Simulation summary

IrInF$_6$ (R$\bar{3}$, rhombohedral)
functional: MS2
calculated smallest direct gap: 1.927 eV

NaHTe (P4/nmm, tetragonal)
functional: HSE06+BSE
median energy of the optical transitions: 5.100 eV

Pt$_3$CoSc$_4$ (Pmm2, orthorhombic)
functional: r²SCAN
remark: doubtful: it includes the strain energy of another functional's geometry
formation energy: -1.0 eV/atom

tungsten trioxide (WO$_3$) (R$\bar{3}$c, rhombohedral)
functional: PET-MAD-S 1.6 (machine-learned potential)
shear modulus (Hill average): 57.52 GPa
Young's modulus (Hill average): 125.2 GPa
elastic constant C11: 140.6 GPa
elastic constant C12: -54.94 GPa
elastic constant C13: 36.05 GPa
elastic constant C33: 212.9 GPa

Zn$_2$RbBr$_5$ (C2, monoclinic)
functional: HSE
calculated smallest direct gap: 4.712 eV
hole mass (harmonic mean over directions): 1.480 m_e

Al$_3$Nb$_5$C (P6$_3$/mcm, hexagonal)
functional: GGA-PBEsol
volume: 15 Å³/atom

CdZn3Se2Te2 (Pmm2)
functional: GGA-PBEsol
bulk modulus: 54 GPa

GaAu$_2$Ti (P4/mmm, tetragonal)
functional: SevenNet-l3i5 (machine-learned potential)
remark: doubtful: it relaxed to a cell whose proportions differ from the given one's by over 8%
volume: 17 Å³/atom

Pd$_2$NpSi$_2$ (I4/mmm, tetragonal)
functional: MACE-MPA-0 (machine-learned potential)
remark: not the ground state
shear modulus (Hill average): 50.95 GPa
Young's modulus (Hill average): 135.5 GPa
elastic constant C11: 170.8 GPa
elastic constant C12: 90.01 GPa
elastic constant C13: 121.7 GPa
elastic constant C33: 215.2 GPa

Mo2TiN (P63/mmc)
functional: AM05
remark: doubtful: it includes the strain energy of another functional's geometry
formation energy: -0.2 eV/atom

PtSrS$_2$O (Cmcm, orthorhombic)
functional: GGA-PBEsol
lowest optical phonon at the zone centre (negative if imaginary): -133.6 cm⁻¹

Sc2CI2 (P-3m1), -1% biaxial strain in the (0001) plane
functional: HSE06+D3
lattice constant a: 3.596 Å
lattice constant c: 10.23 Å
density: 5.158 g/cm³
mean distance to the nearest neighbour: 2.601 Å
shortest distance from Sc to its first shell of neighbours: 2.389 Å
longest distance from Sc to its first shell of neighbours: 2.389 Å

Sc$_2$GeTe (P3m1, trigonal), P3m1 order with 38% unlike pairs
functional: r²SCAN
formation energy: -1.1 eV/atom

CoZnK$_2$H$_6$ (P$\bar{3}$m1, trigonal)
functional: LDA
density of states within about 0.2 eV of the Fermi level: 0.311 states/eV per atom
largest spin moment on one atom: 0.000 μB

Mn$_4$WHf (F$\bar{4}$3m, cubic), +3% uniaxial strain along [111]
functional: GGA-PBEsol
volume: 13 Å³/atom

Mo$_2$Ag$_3$CuTe$_8$ (F222, orthorhombic)
functional: GW (G0W0@r2SCAN)
calculated band gap: 0.7 eV